Simulation summary

## LiOsO4 (space group P-1, #2)
DFT (r2SCAN) results
net moment: 0.00 μB/atom

## KMn2PS (space group I4mm, #107)
r²SCAN+rVV10 results
net moment: 0.00 μB/atom

## LiFeCrNbO6 (space group R3, #146)
r²SCAN+U results
net moment: 0.20 μB/atom

## PbFCl-type BaIF
hybrid DFT (HSE06) results
net moment: 0.00 μB/atom

## BaSeO3 (space group Fm-3m, #225)
hybrid DFT (HSE06) results
net moment: 0.00 μB/atom

## Cu3SnS5 (space group R3m, #160)
DFT (r2SCAN) results
net moment: 0.00 μB/atom

## LaTe (space group P63/mmc, #194)
DFT-PBE results
net moment: 0.00 μB/atom

## SrThF6 (space group P-6, #174)
PBE0 results
net moment: 0.00 μB/atom

## BiCrO3 (space group I-42d)
PBE+U results
net moment: 0.47 μB/atom
experiment: BiCrO3 (C2/c): saturation moment per atom = 0.01 μB (in a saturating field, approximate weak net moment of antiferromagnet, below 120 K)

## NbMoAs (space group Pnma, #62)
DFT-PBE results
net moment: 0.00 μB/atom

## NiCoO2 (space group R-3m)
DFT-PBE results
net moment: 0.00 μB/atom

## ScHfFe4 (space group F-43m)
DFT-PBE results
net moment: 1.01 μB/atom

## K2AgBi (space group I4/mmm)
DFT-PBE results
net moment: 0.00 μB/atom

## SrZn5P4 (space group I-4m2, #119)
LAK results
net moment: 0.00 μB/atom

## Cs2NiH4 (space group I4/mmm, #139)
DFT (r2SCAN) results
net moment: 0.00 μB/atom

## GdYTi3N5 (space group R3m)
DFT (r2SCAN) results
remark: the magnetic order is undecided
net moment: 0.00 μB/atom